[harmonic transition-state theory on RPBE//rev-vdW-DF2] the reaction cyclo[CCCH2CH2CCHCH2CH2]* → cyclo[CCCH2CH2CCCH2CH2]* + H* on Ir(100): log₁₀ of the forward rate constant kf (s⁻¹) at 200 °C = 11.7, log₁₀ of the forward rate constant kf (s⁻¹) at 300 °C = 11.9, log₁₀ of the forward rate constant kf (s⁻¹) at 400 °C = 12.1, log10 of the reverse rate constant in s⁻¹ at 300 °C, per site at unit coverages = 7.0